We ran PBEsol on a neutral Cu-on-In antisite (Cu_In) in Cu₂InO₄Sc in #164 (under -1% of biaxial strain in the (0001) plane, 32-atom cell, from the pure elements) and found that its energy of formation is 2.80 eV.